a-SiCN:H with 39 at.% H (modeled as Si36N22C28H54), reaction Si-CH3 + HCl → Si-Cl + CH4 of one molecule with one Si-CH3 bond, at one 1.87 Å bond picked for a low transition state, with the attacked Si bonded to 1 N and 3 C, and the leaving C to 3 H and 1 Si at angles of 111°, 111° and 112° to the bond, at the transition state | r2SCAN+rVV10 (remark: the glass is a bond-switching model; the highest of 2 saddles; a higher saddle may lie on the way) | net atomic charge on the attacked Si (Bader) 2.84 e | Bader charge on the leaving C atom -0.68 e | q_Bader(Cl of the molecule) -0.68 e | atoms-in-molecules (AIM) net charge of the transferred hydrogen 0.34 e